First-principles data

compound  space group  system  theory  result
TlSr2LaHf2Zr2O12  P1  temperature: 300  HSE06 hybrid DFT  maximum directional lattice thermal conductivity κ_lat at T = 300 K with the HSE06 hybrid functional 2.24 W/(m·K); HSE06-BTE average κ_lat at 300 K with no isotope scattering 2.11 W/(m·K); τ_4ph⁻¹/τ_tot⁻¹ for heat-carrying phonons at T = 300 K (HSE06, Boltzmann equation) 9.2 %; HSE06 BTE mean free path Λ50 at 50% thermal conductivity accumulation at 300 K 31.9 nm; lattice thermal conductivity along the a axis at 300 K from the Boltzmann transport equation with HSE06 2.08 W/(m·K); lattice thermal conductivity κb at 300 K from HSE06 BTE calculations 2.03 W/(m·K)
TlSrHfTaO6  P4/nmm  temperature: 300  HSE06 hybrid DFT  maximum directional lattice thermal conductivity κ_lat at T = 300 K with the HSE06 hybrid functional 4.31 W/(m·K); HSE06-BTE average κ_lat at 300 K with no isotope scattering 3.91 W/(m·K); τ_4ph⁻¹/τ_tot⁻¹ for heat-carrying phonons at T = 300 K (HSE06, Boltzmann equation) 16.3 %; HSE06 BTE mean free path Λ50 at 50% thermal conductivity accumulation at 300 K 5.0 nm; lattice thermal conductivity along the a axis at 300 K from the Boltzmann transport equation with HSE06 4.31 W/(m·K); lattice thermal conductivity κb at 300 K from HSE06 BTE calculations 4.31 W/(m·K)
Sr2Hf3O8  No. 12  -  HSE06 hybrid DFT  maximum directional lattice thermal conductivity κ_lat at T = 300 K with the HSE06 hybrid functional 8.46 W/(m·K)
Ba3SrGa3Al3O12Te  No. 1  -  HSE06 hybrid DFT  maximum directional lattice thermal conductivity κ_lat at T = 300 K with the HSE06 hybrid functional 1.37 W/(m·K)